1. polar o-ZrO2 co-doped on the cation sublattice with Mg (3.12%) and Mo (3.12%), no applied stress, random alloy modelled by one Zr30MgMoO64 SQS, single-domain, axis convention: 1 the longest axis, 3 parallel to P on the fluorite-referenced branch: r2SCAN+rVV10 (remark: not checked against measurements) elastic modulus C11 335 GPa, elastic modulus C22 369 GPa, elastic modulus C33 362 GPa, elastic modulus C23 117 GPa, elastic modulus C13 93 GPa, elastic modulus C12 125 GPa
2. hydroxylated (0001) surface of α-Al2O3 with a bridging OH density of 15.3 nm⁻², surface O atom (bonded to H and 2 Al, and to Zr of the adsorbate; donating an H bond to O; 0.1 Å above the adsorbate-free surface's top heavy atom; one of 2 alike) beside the adsorbed product of the step O-H* + Zr(NMe2)4 → O-Zr(NMe2)3* + HNMe2, 0.73 nm⁻² coverage: PBEsol ΔSCF on r2SCAN+rVV10 geometries (remark: its lab check passed, but had no case like this; the product may have lower forms) BE(O 1s) relative to E_vac of the surface prior to adsorption (single-line experimental calibration) 535.74 eV, O 1s relative binding energy (substrate line set to zero) 1.40 eV
3. ZnO (wurtzite), Na content 8.33% and Al content 8.33% of cation sites, stress-free, Zn40Na4Al4O48 SQS supercell, one configuration: GGA-PBEsol (remark: not checked against measurements) κ_⊥ (static, perpendicular to c, fixed strain) 9.75, static dielectric constant along c at fixed strain 10.61
4. SiMe2(NMe2)2 adsorbed on α-quartz SiO2(0001) with 9.7 geminal silanols per nm², coverage 0.70 per nm², intact: r2SCAN+rVV10 slab deformation energy 0.69 eV, adsorbate distortion energy 0.16 eV, interaction energy of the deformed adsorbate and surface -1.63 eV, nonlocal dispersion contribution to the adsorption energy -0.37 eV
5. amorphous In-Ga-O with In:Ga = 3:1, O atom (neighbours Ga at 1.92 Å (which has 5 O), Ga at 1.95 Å (5 O), In at 2.11 Å (5 O)), non-defective cell, melt-quench realization 1, spectrum broadened by 1 eV, photon energies calibrated using the experimental ZnO peak: r2SCAN with a full core hole (remark: such values missed their lab check; a learned potential made the glass) photon energy at which the O K-edge absorption cross section first reaches 0.25 Mb 531.67 eV, center of gravity of the O K-edge absorption from 528 to 548 eV 538.91 eV, O K-edge XANES peak energy (peak 1 of 3) 533.6 eV, O K-edge NEXAFS peak energy (2nd peak out of 3) 537.8 eV, oxygen K-edge NEXAFS peak position (3rd peak out of 3) 540.2 eV
6. underdense amorphous InGaZnO4 of density 5.24 g/cm³, In atom (neighbours O at 1.98, 2.05, 2.11 and 2.20 Å; nearest metal Zn at 3.26 Å; 2.74 Å from the defect) at interstitial H (charge 0; as H on metal; nearest metals Zn at 1.8 Å, In at 2.7 Å, In at 3.0 Å, Zn at 3.4 Å and Zn at 3.5 Å): r²SCAN (remark: a learned potential made the glass; this method's Ga and In couplings were 30 to 70% too small in two measured radicals; the isotropic part lacks core polarization; this form is never the stable one in HSE06) isotropic hyperfine parameter a for In-115 -68.1 MHz, smallest-magnitude principal value of the ¹¹⁵In hyperfine tensor -66.7 MHz, intermediate-magnitude principal value of the ¹¹⁵In hyperfine tensor -67.4 MHz, largest-magnitude eigenvalue of the In-115 hyperfine matrix -70.2 MHz
7. W(110) with 0.9×10¹⁴ cm⁻² Cl adsorbed on the terrace, etch step *WCl + *Cl → WCl2(g) (the W is an adatom, and takes Cl from the terrace), surface unit cell of 1.13 nm²: rev-vdW-DF2//r2SCAN+rVV10 (remark: not checked against measurements; a higher saddle may lie on the way) reaction barrier 0.67 eV, E_a,rev (from the adsorbed products) 0.76 eV
8. intermediate minimum on the potential energy surface for the gas-phase ligand exchange Al(CH3)3 + BH3 → AlH(CH3)2 + BH2CH3, total spin 0, having both the existing and the new bonds: ωB97X-D3(BJ) entropy relative to the separated reactants at 298 K and 1 bar -154.7 J/(mol K), r_Al–B (extra reactant–reactant bond) 2.19 Å, Mayer bond index of the additional Al–B bond joining the two reactants 0.30, sum of Hirshfeld charges on the atoms of the first reactant 0.23 e